Calculated properties

compound & space group & functional & plasma energy [eV] & root mean square (RMS) electron velocity on the Fermi surface [×10⁵ m/s] & ρ·λ [×10⁻¹⁶ Ω m²] & ωp,min [eV] & largest intraband plasma frequency [eV] & product of bulk resistivity and mean free path (ρ0λ) along the optimal axis [×10⁻¹⁶ Ω m²] \\
\hline
Sr8PdBi5 & I-4, No. 82 & r2SCAN+rVV10 & 1.19 & 1.66 & 65.0 & 1.03 & 1.26 & 60.9 \\